{"compound": "NiCu2", "space_group": "Immm", "system": "(0 1 0) facet, 8.8 Å thick layer", "method": "PW91", "remark": "doubtful", "electronic density of states near the Fermi level (within about 0.2 eV) [states/eV per atom]": 0.751}
{"compound": "Al3InS6", "space_group": "R3", "method": "DFT-PBEsol", "average electronic part of the relative permittivity": 7.890, "direction-averaged n(0)": 2.809, "linear birefringence (e-ray index minus o-ray index)": 0.016}